Ir-Ni-Cu compound IrNi$_2$Cu (Pmmm), (110) slab, film 4.2 angstroms in thickness | DFT (LDA) (remark: doubtful) | work function: 5.46 eV
molybdenum thallium telluride Mo$_3$TlTe$_3$ (P6$_3$/m), (10$\bar{1}$0) slab, film 8.4 angstroms in thickness | DFT (PBE) | work function: 3.61 eV
InPN$_2$ (P3m1), 2D form, N = 2 layers | DFT (LDA) (remark: doubtful) | work function: 5.13 eV
Ru-Mo compound RuMo (R$\bar{3}$m), (11$\bar{2}$0) slab, film 6.9 angstroms in thickness | DFT (PBE) | work function: 4.18 eV
Co-Fe compound CoFe, slab cut parallel to the (11$\bar{2}$0) plane, roughly 9 Å in thickness, outermost Fe sites occupied by Ti | DFT (PBE) (remark: doubtful: the cells may differ in a second way, such as a distortion that only some of them made, so their differences needn't come from the stated change) | work function: 3.62 eV
cobalt nickel silicide CoNiSi$_4$ (C2/m), (100) slab, film 6.2 angstroms in thickness | DFT (PBE) | work function: 4.97 eV
MnP-type PdSi (Pnma), (100) slab, film 5.5 angstroms in thickness | WC | work function: 4.92 eV
SrPd2Ge2 (I4/mmm), (100) surface, 6.5 Å film | optB88-vdW | work function: 3.76 eV
Sr-Ca compound SrCa (P4/mmm), (110) slab, film 17.3 angstroms in thickness | DFT (PBEsol) | work function: 1.24 eV
lanthanum yttrium telluride LaYTe$_6$, 2D form | AM05 | work function: 5.04 eV
platinum nickel silicide Pt$_5$NiSi$_3$ (Amm2), (010) slab, film 22.5 angstroms in thickness | DFT (r2SCAN) | work function: 5.16 eV
Nb$_2$Cr$_2$CN (P2$_1$/m), (010) slab, film 9.1 angstroms in thickness | hybrid DFT (HSE06) (remark: doubtful: this k-mesh is coarse for a metal) | work function: 3.72 eV
Co-Cu compound CoCu (P$\bar{6}$m2), (11$\bar{2}$0) slab, film 4.9 angstroms in thickness | DFT (PBE) | work function: 3.84 eV
Ir-Pd compound Ir$_4$Pd (C2/m), (100) slab, film 7.9 angstroms in thickness | DFT (PBE) | work function: 5.35 eV
Re-Ir compound Re$_3$Ir (I4/mmm), (100) slab, film 5.8 angstroms in thickness | DFT (PBE) | work function: 5.11 eV
Na2Au (I4/mcm), (100) surface, 11.1 Å film | DFT (LDA) | work function: 2.60 eV
MoWSeTe$_3$, 2D form | DFT (LDA) (remark: doubtful) | work function: 4.70 eV
B20 PtGa, (110) slab, film 3.5 angstroms in thickness | DFT (PBEsol) | work function: 4.71 eV
TiWCN (P3m1), (11$\bar{2}$0) slab, film 7.2 angstroms in thickness | DFT (LDA) | work function: 4.49 eV
Ge$_2$Sb$_4$S$_3$Te$_5$ (Pm), 2D form, N = 2 layers | PW91 (remark: doubtful) | work function: 5.34 eV
nickel chromium oxide NiCrO$_4$ (C2/m), 2D form, number of layers: 1 | PBE+D3(BJ) | work function: 7.27 eV
Ru2Al3 (I4/mmm), (001) surface, 7.1 Å film | DFT (r2SCAN) (remark: doubtful: the k-mesh, or the interpolation on it, may be too coarse) | work function: 3.37 eV
iron nickel boride FeNiB (Fmmm), (110) slab, film 3.6 angstroms in thickness | DFT (PBEsol) | work function: 4.62 eV
Nb-Mo compound NbMo$_5$, slab cut parallel to the (100) plane, slab thickness ca. 8 Å, Miller indices {111} in the underlying cubic lattice, W substitution at the outermost Mo positions | r2SCAN+SOC | work function: 4.19 eV